compound & space group & system & functional & result \\
\hline
Cr$_{8}$Ir & I4/mmm, No. 139 & ε_[001] = -3%, uniaxial & DFT-r2SCAN & mean density of states in a window of roughly ±0.2 eV centred on E$_{F}$ 0.910 states/eV per atom; uniaxial stress (tension positive) -14.80 GPa \\
Cd2ZnSSe2 & Cmc21 & +2.4% uniaxial strain along [100], other dimensions held & PET-OMat-S (machine-learned potential) & E$_{strained}$ − E$_{unstrained}$ 3.543 meV per atom; uniaxial stress (tension positive) 1.777 GPa \\
AgAl$_{3}$ & P6$_{3}$/mmc, No. 194 & - & DFT-r2SCAN & mean density of states in a window of roughly ±0.2 eV centred on E$_{F}$ 0.409 states/eV per atom \\
BaCuZn$_{3}$ & Pm$\bar{3}$m, No. 221 & - & SG4 & enthalpy of formation 0.0 eV/atom \\
Ba$_{2}$AlGaSn$_{2}$H$_{2}$ & P3m1, No. 156 & - & DFT-HSE06 & theoretical lowest direct band-gap energy E$_{dir}$ 1.020 eV \\
rhombohedral Sr2ReRhO6 & R-3 & - & mBEEF & net magnetic moment μ 0.2 Bohr magnetons per atom \\
Nb$_{4}$Ni$_{3}$Ir$_{5}$ & Pm, No. 6 & - & DFT-r2SCAN & theoretical energy gap 0.0 eV \\
SrCaAsN & Cmcm, No. 63 & - & DFT-r2SCAN & mean density of states in a window of roughly ±0.2 eV centred on E$_{F}$ 0.359 states/eV per atom \\